crystal; case; method; remark; result
clean TiN(100); "reaction SiMe2(nOct)(NMe2) → C12H28NSi* + H* (by C-H scission, on the surface's metal atoms; SiMe2(nOct)(NMe2) = (dimethylamino)dimethyl(octyl)silane), supercell area of 1.78 nm²"; RPBE//r2SCAN+rVV10; not checked against measurements; reaction energy (from the separated reactants to the adsorbed products) 2.14 eV
aminated monoclinic HfO2(001), with 3.8 bridging NH2 and 3.8 bridging OH per nm²; "reaction O-H* + HfCl4 → O-HfCl3* + HCl at a full inhibitor layer of aniline (bound by aniline + NH2* → C6H6N* + NH3; 3.8 per nm²), less one molecule per cell,, 1.06 nm² cell"; ωB97M-V//r2SCAN+rVV10; "not checked against measurements; the slab has a lower form"; reaction energy (from the separated reactants to the separated products) -0.97 eV
a-SiO2 with a surface OH coverage of 4.1 per nm²; "reaction O-[C3H9Si]* + NiCp2 → O-Ni(C5H5)* + [C3H9Si]C5H5 (NiCp2 = bis(cyclopentadienyl)nickel) at a full inhibitor layer of (dimethylamino)trimethylsilane (bound by SiMe3(NMe2) + H* → SiC3H9* + C2H7N; 2.8 per nm²), less one molecule per cell,, supercell area of 1.45 nm²"; r2SCAN+rVV10; "not checked against measurements; one patch of a glass that a learned potential made; the slab has a lower form"; reaction energy (from the separated reactants to the adsorbed products) 1.68 eV
bare copper(111); "reaction HfI4 → HfI3* + I* at a full inhibitor layer of butylphosphonic acid (bound by BuPO3H2 → PC4H10O3* + ½ H2; 5.4 per nm²), less one molecule per cell,, supercell area of 1.48 nm²"; r2SCAN+rVV10; "not checked against measurements; the inhibitors move aside, over an unknown barrier; the reference layer relaxed to a lower form"; reaction energy (from the separated reactants to the adsorbed products) -0.84 eV
bare ruthenium(0001); "reaction Ru(tmm)(CO)3 → Ru(tmm)(CO)2* + CO* (Ru(tmm)(CO)3 = tricarbonyl(trimethylenemethane)ruthenium) at a full inhibitor layer of butylamine (bound by BuNH2 → C4H10N* + ½ H2; 2.5 per nm²), supercell area of 1.57 nm²"; r2SCAN+rVV10; "not checked against measurements; the inhibitors move aside, over an unknown barrier"; reaction energy (from the separated reactants to the adsorbed products) -3.54 eV
bare tungsten(110); "reaction MoCl5 → MoCl4* + Cl* at a full inhibitor layer of (dimethylamino)dimethyl(3,3,3-trifluoropropyl)silane (bound by SiMe2(C2H4CF3)(NMe2) → SiC6H13NF3* + CH3*; 1.3 per nm²), less one molecule per cell,, supercell area of 1.48 nm²"; optB88-vdW//r2SCAN+rVV10; "not checked against measurements; other bonds change too"; reaction energy (from the separated reactants to the adsorbed products) -7.58 eV